rearranged form of amorphous HfO2 with F, then modified (added HF: 5.0 per nm²), recoil ejection of H from the surface, kick along the outward normal to the H atom, which has 1 H-F bond to the surface and lies 2.36 Å below the highest atom, 1.19 nm² cell at 0 K | r2SCAN+rVV10 on r2SCAN geometries (remark: not checked against measurements; a learned potential made the glass) | energy to remove a neutral H atom to infinity without relaxation: 6.22 eV
hydrogen-modified silicon (100) (starting surface: clean, p(2×2) asymmetric dimers, amount added: 6.8 atoms/nm²), recoil ejection of H from the surface, outermost H atom with 1 H-Si bond to the surface, recoil along the outward surface normal, 1.18 nm² cell, 0 K | PBEsol on r2SCAN geometries (remark: the same calculation in r2SCAN missed its lab check on differences between elements' cohesive energies) | energy to remove a neutral H atom to infinity without relaxation: 3.51 eV
pristine NiAl(110), recoil ejection of Ni from the surface, Ni kicked along the outward surface normal, bonded to the surface by 4 Ni-Ni and 6 Ni-Al bonds, 0.17 Å beneath the topmost atom, 0.92 nm² supercell, T = 0 K | DFT (r2SCAN) (remark: not checked against measurements) | energy to remove a neutral Ni atom to infinity without relaxation: 5.96 eV
hydroxylated α-Al2O3(0001), with 15.3 bridging OH per nm², recoil ejection of Al from the surface, kick along the outward normal to the Al atom, which has 6 Al-O bonds to the surface and lies 1.76 Å below the highest atom, 1.37 nm² cell at 0 K | RPBE on r2SCAN geometries (remark: not checked against measurements) | energy to remove a neutral Al atom to infinity without relaxation: 15.16 eV
OH-terminated a-InGaZnO4, reconstructed, with 0.9 Br/nm² substituted for OH, recoil ejection of Br from the surface, outermost Br atom with 1 Br-In bond to the surface, recoil along the outward surface normal, 1.16 nm² cell, 0 K | DFT (r2SCAN) (remark: not checked against measurements; a learned potential made the glass) | energy to remove a neutral Br atom to infinity without relaxation: 3.87 eV
initially clean Mo(110) surface with H at a coverage of 4.8 × 10¹⁴ cm⁻², recoil ejection of MoH from the surface, MoH with its shared ligands kicked outward normal to the surface, its Mo bonded to 10 surface Mo and 1 surface H atoms, its H atoms making 2 bonds to surface Mo, Mo 1.10 Å under the uppermost atom, 0.84 nm², 0 K | DFT (r2SCAN) (remark: this method missed its lab check on differences between elements' cohesive energies) | energy to remove a neutral MoH fragment to infinity without any relaxation: 8.61 eV
initially clean W(110) surface with H at a coverage of 28.3 × 10¹⁴ cm⁻², recoil ejection of WH from the surface, kick along the outward surface normal applied to WH as a unit, 10 W-W and 4 W-H surface bonds, W 1.73 Å beneath the topmost atom, 0.85 nm² supercell, T = 0 K | RPBE on r2SCAN geometries (remark: the same calculation in r2SCAN missed its lab check on differences between elements' cohesive energies) | energy to remove a neutral WH fragment to infinity without any relaxation: 9.21 eV
reconstructed a-SiO2 surface with OH, further modified with 4.1 HCl per nm², recoil ejection of SiCl2 from the surface, SiCl2 recoiling as a unit along the outward normal, bound to the surface by 2 Si–O bonds, its Si initially 2.29 Å below the uppermost atom, 1.45 nm² supercell at 0 K | r2SCAN+rVV10 on r2SCAN geometries (remark: not checked against measurements; a learned potential made the glass) | energy to remove a neutral SiCl2 fragment to infinity without any relaxation: 10.49 eV
initially clean Ru(0001) surface with Cl at a coverage of 15.9 × 10¹⁴ cm⁻², recoil ejection of Cl from the surface, outermost Cl atom with 1 Cl-Ru bond to the surface, recoil along the outward surface normal, 0.76 nm² cell, 0 K | r2SCAN+rVV10 on r2SCAN geometries (remark: the same calculation in r2SCAN missed its lab check on differences between elements' cohesive energies) | energy to remove a neutral Cl atom to infinity without relaxation: 2.85 eV
pristine In0.5Ga0.5As(110), recoil ejection of In from the surface, In atom held by 3 In-As bonds to the surface, 0.71 Å below the outermost atom, recoil direction 25° from the outward normal with random open azimuth, 1.46 nm² cell, 0 K | RPBE on r2SCAN geometries (remark: not checked against measurements) | energy to remove a neutral In atom to infinity without relaxation: 4.43 eV